When NbZrSc4Ba2O12 (Pm, monoclinic) is calculated with DFT-PBEsol, the volume is 12 Å³/atom.

We ran PBE+D3 on Ge2Si9C (P3m1, trigonal) ((0001) plane strained biaxially by +0.8%) and found that its volume is 19 Å³/atom.

When GeSiAs2Cl2 (C2, monoclinic) (+2.25% (001) biaxial strain, out-of-plane dimension fixed) is calculated with PBE+D3(BJ), the calculated E_g (direct) is 1.252 eV.

When In2AlP2Sb (Imm2) is calculated with DFT-PBE, the volume is 27 Å³/atom.

When BaCaHf2O6 (P4/mmm) is calculated with MACE-MPA-0 (machine-learned potential) (remark: without LO-TO splitting), the maximum zone-center phonon frequency (no LO-TO splitting) is 790 cm-1.

We ran DFT-PBE on α-CdSO4 and found that its CBM effective mass is 0.43 m₀.

We ran DFT-r2SCAN on CuNiFeCr (P4mm, tetragonal) and found that its net spin moment is 1.0 μB per atom.

When AlW3 (Pm-3n, cubic) is calculated with DFT-r2SCAN, the N(E) within ~0.2 eV of E_F is 0.392 states/eV per atom, the Voigt–Reuss–Hill shear modulus is 155.4 GPa, the VRH Young's modulus is 390.6 GPa, the elastic modulus C11 is 541.0 GPa, the elastic modulus C12 is 131.2 GPa and the elastic modulus C44 is 129.0 GPa.